Computed values

the gas-phase protolysis RhF6 + H2O2 → Rh(OOH)F5 + HF by r2SCAN-D4//ωB97X-D3(BJ) (remark: the same calculation in ωB97M-V missed its lab check on activation energies; part of the path wasn't followed, so the barrier may be higher) => activation enthalpy at 298 K (from separated reactants, doublet path) 79.1 kJ/mol
[Ca(C2H7O7P2)(H2O)5]⁺ cation in water, pentagonal bipyramidal, singlet, ligand bound by 2 phosphoryl O, protonated at alcohol O and phosphoryl O ×3; ligand, in any protonation state: 1-hydroxyethane-1,1-diphosphonate by B3LYP-D4/C-PCM with 12 explicit outer waters => mean bond length from Ca to the ligand's phosphoryl O 2.362 Å, mean bond length from Ca to water 2.458 Å, number of hydrogen bonds donated to the outer waters 12, number of hydrogen bonds accepted from the outer waters 5
m-zirconium dioxide, complex of a F-for-O substitution and an Y-for-Zr substitution, charge -1, spin 1/2, on the O site with 3 Zr at a mean 2.09 Å, about C1 symmetry, nucleus: Zr with 7 O at 2.05 to 2.29 Å, 5.71 Å from the atom with the most spin by DD-PBE0 on HSE06 geometries => net spin on the atom (in its Voronoi cell) 0.009 electrons
dissociation step *RuCl(CO) → *RuCl + *CO on the (110) facet of RuAl terminated by both Al and Ru by optB88-vdW//rev-vdW-DF2 (remark: the same calculation in rev-vdW-DF2 missed its lab check; the barrier may be too low, as DFT didn't follow the whole path; an earlier saddle may be higher) => activation barrier from the adsorbed reactant 0.33 eV
C54 TiSi2 (113) twin boundary with Co substituting for Ti, 2.79 at./nm² of solute, a < b < c by r2SCAN (remark: the solute changed the boundary's structure) => shortest Co-Si distance 2.24 Å, Bader charge of the Co solute -0.73 e, expansion normal to the boundary, relative to the clean one -0.10 Å
indium gallium oxide (amorphous, 1 In per 5 Ga), Ga atom (bonded to 5 O; to 4 O without the defect; 3.23 Å from the defect) at an O vacancy (charge +2; the missing O was bonded to 2 In and 2 Ga; nearest metals Ga at 1.7 Å, Ga at 2.2 Å, In at 2.5 Å, In at 2.9 Å and Ga at 3.1 Å) by r2SCAN (remark: such values missed their lab check; a learned potential made the glass; includes a lasting rearrangement of the glass; the sign means little, as η is near 1) => quadrupole coupling C_Q of ⁷¹Ga 10.3 MHz, field-gradient asymmetry η 0.97
clean m-HfO2(001), surface Hf atom (bonded to 4 O and 2 H, and to Si of the adsorbate; 0.8 Å below the adsorbate-free surface's top heavy atom) beside intact adsorbed trisilylamine, adsorbate coverage of 0.95 per nm² by r2SCAN ΔSCF on r2SCAN+rVV10 geometries (remark: its lab check passed, but had no case like this; the surface is metastable, as it has a lower form; its calibration, in a metal, may not carry over; at best metastable, as a reacted form is lower; a bond of the surface opens; less sure for a transition metal in a compound) => core-level Hf 4f7/2 binding energy (from the vacuum level of the adsorbate-free surface, calibrated to one measured line) 21.98 eV
bare α-quartz SiO2(0001) reconstructed with surface Si-O-Si bridges, band of the Si-N stretch of N bonded to two C and Si (mixed with the symmetric N-C stretch of CH3 bonded to N; motion of the slab's own bonds; one mode per cell) at the reacting site after the step SiMe3(NMe2) → SiMe3* + NMe2*, A_cell = 1.4 nm² by rev-vdW-DF2 (remark: the product may have lower forms) => mean length of the stretching bonds 1.728 Å
second TS in the oxidation of the Ge-Si linkage of the Ge(SiH3)F2-SiH3 SiGe cluster by anionic HO2⁻ in aqueous solution, 3 further explicit waters, etchant at 1 mol/L, multistep oxidation; at this point: Si-O forms and Ge-O breaks by ωB97M-V/SMD//B3LYP-D4 => Ge-Si Wiberg bond order (bond to the leaving group) 0.91, intrinsic atomic orbital charge on the central Ge 0.92 e, intrinsic atomic orbital charge on the leaving Si 0.49 e
Ni(PF3)2* → Ni(PF3)* + PF3* reaction on nickel-terminated δ-Ni2Si(100) (axes b < a < c) by harmonic transition-state theory on r2SCAN+rVV10//rev-vdW-DF2 (remark: the same calculation in rev-vdW-DF2 missed its lab check on barriers; no saddle, as the path falls straight to the products) => log10 of the forward rate constant in s⁻¹ (200 °C) 13.0, log10 of the forward rate constant in s⁻¹ (300 °C) 13.0, log10 of the forward rate constant in s⁻¹ (400 °C) 12.8, log10 of the backward rate constant in s⁻¹ (300 °C, per site at unit coverages) 5.7
fluorinated alpha-Al2O3(0001), 10.2 F/nm², ligand transfer F* + BCl3 → Cl* + BFCl2, which hands Cl to a top Al atom (originally bonded to 2 O and 2 F; already with 2 Cl in place of as many F), A = 1.37 nm² per surface cell by HSE06-D3(BJ)//r2SCAN+rVV10 (remark: not checked against measurements; the ligand ends on another atom; the starting surface has a lower form) => reaction energy (from the separated reactants to the separated products) -0.47 eV
the aqueous cleavage of the Ge-O bond of GeH2(GeH3)-OH (a cluster model of germanium) by acid hydrolysis with H3O⁺, 3 further explicit waters, etchant at 1 mol/L, associative path by ωB97M-V/SMD//B3LYP-D4 (remark: this method missed its lab check; no saddle was found, so a constrained structure stands in for it) => Gibbs energy of the first transition state relative to the separated reactants (Ge-O forms, 25 °C) 28.1 kJ/mol, Gibbs energy of the second transition state relative to the separated reactants (Ge-O breaks, 25 °C) 25.6 kJ/mol
zinc-blende indium(III) antimonide in F-43m, Pt interstitial defect by HSE06 (remark: a lower state may be missing; a further charge may be stable; this method missed its lab check) => only stable charge 0.00 e
intermediate in the aqueous cleavage of the Si-O bond of Si(CH3)(OH)2-OH (a cluster model of a low-k organosilicate) by water, 3 further explicit waters, in pure water, associative path; at this point: adduct by ωB97M-V/SMD//B3LYP-D4 => Si-O Wiberg bond order (bond to the leaving group) 0.62, intrinsic atomic orbital charge on the central Si 1.78 e, intrinsic atomic orbital charge on the leaving O -0.85 e
O interstitial in amorphous In-Ga-Zn-O (In:Ga:Zn = 2:1:1), at a site where it rests at charge 0 as a peroxide ion, with O bonded to In at 2.18 Å, Ga at 2.19 Å, In at 2.24 Å, and O bonded to In at 2.11 Å, Fermi level at the conduction band minimum, against ½O2 by HSE06 (relaxed in HSE06) (remark: a learned potential made the glass; not checked against measurements, and a related check on crystals missed; one site in one model; a lower form of another sort isn't counted) => formation energy (charge -1) 0.72 eV
(001)-oriented polar orthorhombic ZrO2 (space group Pca2_1) between short-circuited (110)-oriented tungsten electrodes, 8 cation planes thick, bcc W strained to fit the film, abrupt single-domain model, polarization counted from cubic fluorite, with 1/2 N added for each outermost cation at its top interface, polarized away from the top interface by PBEsol with a finer k-mesh on r2SCAN+rVV10 geometries (remark: not checked against measurements; includes any change in the interface's reconstruction) => energy change from the stoichiometric interface (relative to N2 at 0 K, uncorrected) -2.17 eV per N added
Al3Ir in P63/mmc, free-standing 0.85 nm thick (11-20) film, 4 atomic layers, 300 K, current along [0001] by RPBE on rescaled r2SCAN geometries (remark: not checked against measurements) => ballistic conductance per width 3.13 G₀/nm, ballistic conductance per cross-sectional area 0.281 ×10¹⁵ S/m², ratio to the bulk's ballistic conductance per area 0.745, ratio to the bulk's conductivity (at the same constant relaxation time) 0.535
WOF4 adsorbed on the silicon-terminated (112) face of tetragonal WSi2 already covered with 18.5 tungsten atoms per square nanometer, lateral cell area: 1.24 nm² by r2SCAN+rVV10//rev-vdW-DF2 (remark: the same calculation in rev-vdW-DF2 missed its lab check on clean surfaces; an adsorbed state may be short-lived; it may split as it lands; the layer is metastable; it binds differently on the clean surface) => change in adsorption energy from the clean surface (positive if weaker) -5.74 eV
Ge(111) with every top Ge atom bearing a single H, etch step (*Ge)2GeI2 → the surface without it + GeI2(g) (GeI2 leaving; once the site has reacted with 1 HI), A = 1.25 nm² per surface cell by r2SCAN+rVV10 (remark: the saddle may be that of another motion) => Ge-Ge distance at the transition state (a bond that the reaction breaks, shorter of two) 3.31 Å, Ge-Ge distance at the transition state (a bond that the reaction breaks, longer of two) 4.16 Å, lower bound on the transition state's imaginary frequency 10 cm-1
2nd TS of Si-O scission in SiO2 wet etching (etchant H3PO4, water solvent, cluster model Si(OH)3-OSi(OH)3), 4 further explicit waters, etchant at 1 mol/L, associative path; at this point: Si-O breaks and 4 H transfers by B3LYP-D4/C-PCM => Si-O distance (bond to the leaving group) 1.923 Å, magnitude of the imaginary frequency 592 cm-1
the gas-phase ion-pair formation e⁻ + TaEtCl4 → TaEtCl3⁺ (rearranged) + Cl⁻ + e⁻ by CCSD(T)//ωB97X-D3(BJ) (remark: not checked against measurements) => thermochemical threshold energy at 0 K 7.01 eV
tungsten vacancy close to the a-HfO2/ML-WS2 interface, 3.1 Å into the 2D WS2 monolayer from interface 2, 6 S nearest neighbours by HSE06+D3(BJ) (remark: one site in one model; the carrier is trapped on other atoms nearby; this method missed its lab check) => vertical level above valence band of monolayer WS2 (charge -1 to -2) 1.48 eV, relaxation energy after the vertical transition (charge -1 to -2) 0.21 eV, vertical level above valence band of monolayer WS2 (charge -2 to -1) 1.07 eV, relaxation energy after the vertical transition (charge -2 to -1) 0.21 eV, mass-weighted displacement ΔQ between the charge states (-1/-2) 1.9 amu^½ Å
gallium zinc oxide (amorphous, 1 Ga per 1 Zn), O atom (bonded to 2 Ga and 1 Zn; to 3 Ga and 1 Zn without the defect; 3.91 Å from the defect) at interstitial H (charge -1; as a hydroxyl; nearest metals Ga at 2.4 Å, Ga at 2.6 Å, Zn at 2.7 Å, Ga at 2.8 Å and Ga at 2.8 Å) by r2SCAN (remark: such values missed their lab check; a learned potential made the glass; metals trap two of the electrons) => quadrupole coupling C_Q of ¹⁷O 5.35 MHz, field-gradient asymmetry η 0.20
gas-phase ion-pair formation e⁻ + MoCpCl(CO) → MoCl(CO)⁺ + Cp⁻ + e⁻ by CCSD(T)//ωB97X-D3(BJ) (remark: not checked against measurements; some of this molecule's thresholds have a large triples correction) => thermochemical threshold energy at 0 K 10.21 eV